Simulation summary

## SnGe$_{2}$SiTe$_{8}$ [P-4]
MACE-MPA-0 (machine-learned potential) results
lowest zone-center optical phonon frequency (negative if imaginary): 23.68 cm⁻¹

## Co2Ni4In2BC [I4/mmm]
optB86b-vdW results
remark: doubtful: it includes the strain energy of another functional's geometry
formation enthalpy: -0.12 eV atom⁻¹

## SiTe$_{2}$ [Fdd2]
DFT-HSE06 results
calculated band gap: 1.91 eV

## AuNCO [R-3], at 4 gigapascals
TASK results
calculated direct gap E$_{g}$,dir: 2.337 eV

## GeSi3 [C2/m]
DFT (LDA) results
average volume per atom: 20.1 A^3/atom

## Cu$_{3}$AsSe$_{3}$S [R3m]
DFT-r2SCAN results
average DOS within approximately ±0.4 eV of the Fermi level: 0.425 states/eV per atom
highest phonon frequency at q = 0 for the cell used in the calculation: 295.8 cm⁻¹
mixing energy relative to Cu$_{3}$AsS$_{4}$ and Cu$_{3}$AsSe$_{4}$ in the P-43m structure: 4.711 meV per atom

## Fe$_{2}$Si [P-3m1], +1% biaxial strain in (0001), no Poisson relaxation
PBEsol+SOC results
net magnetization: 0.67 Bohr magnetons per atom

## Pt$_{2}$CuIn [I4/mmm]
DFT-PBEsol results
lowest zone-center optical phonon frequency (negative if imaginary): 98.43 cm⁻¹
phonon-limited basal-plane resistivity at 300 K: 4.439 micro-ohm cm
phonon-limited resistivity along the c axis at 300 K: 2.612 micro-ohm cm
λ$_{e}$-ph: 0.146
electron mean free path at 300 K: 30.16 nm

## Cs2RbKH4 [Cmmm]
DFT-r2SCAN results
mean high-frequency relative permittivity: 2.749
isotropically averaged refractive index n(λ → ∞): 1.658

## SiGe$_{3}$ [R-3m]
DFT-PBEsol results
formation enthalpy: 0.01 eV atom⁻¹

## γ-Si$_{3}$N$_{4}$, [001]–[110] shear strain: +1.8%
DFT (LDA) results
strain energy: 2.842 meV per atom
shear stress σ$_{s}$: 6.154 GPa

## Cd5SSe3Te [R3m], at 2 GPa
DFT-r2SCAN results
lowest zone-center optical phonon frequency (negative if imaginary): 19.50 cm⁻¹

## MnAsSe$_{4}$ [P-1]
vdW-DF-cx results
net magnetization: 0.38 Bohr magnetons per atom

## TiRuAl [P-62m]
MACE-MPA-0 (machine-learned potential) results
average volume per atom: 15.0 A^3/atom

## hexagonal Ni$_{3}$N
BEEF-vdW results
average volume per atom: 10.1 A^3/atom

## Ba2Lu2O5 [P4/mmm], +3% biaxial strain in the (001) plane
DFT-r2SCAN results
a: 4.436 angstrom
lattice constant c: 8.133 angstrom
calculated density: 7.309 g cm⁻³
⟨d$_{NN}$⟩: 2.333 angstrom
shortest Ba nearest-neighbour distance: 2.828 angstrom
maximum distance from Ba to its first-shell neighbors: 3.204 angstrom

## Ga$_{3}$AlAs$_{3}$N [Pmm2]
DFT-HSE06 results
remark: without LO-TO splitting
highest phonon wavenumber at q = 0 (without LO–TO splitting): 528 cm⁻¹

## WPtAl [P4/nmm]
EAM (force field) results
lowest zone-center optical phonon frequency (negative if imaginary): 50.45 cm⁻¹

## NaCuS [P6$_{3}$/mmc]
DFT-PBEsol results
remark: without LO-TO splitting
highest phonon wavenumber at q = 0 (without LO–TO splitting): 284 cm⁻¹

## Cs$_{2}$TlCl$_{3}$ [Immm], (001) biaxial strain, ε = -0.75%
DFT-PBEsol results
strain energy: 0.359 meV per atom
average in-plane stress (σ$_{xx}$ + σ$_{yy}$)/2 (tensile > 0): -0.206 GPa

## SrCaSc$_{2}$P$_{2}$O$_{2}$ [Pm]
rVV10 results
average volume per atom: 22.9 A^3/atom

## MgHg2ZnTe4 [P3m1], +1.12% shear strain between [11-20] and [0001]
DFT-r2SCAN results
lowest zone-center optical phonon frequency (negative if imaginary): 17.82 cm⁻¹

## Hf2GaBi3 [P-4m2], -4.5% biaxial strain in the (001) plane
WC results
calculated band gap: 0.00 eV

## BaScAgS$_{2}$Se [Cmcm]
r2SCAN+D3(BJ)-ATM+SOC results
average volume per atom: 23.6 A^3/atom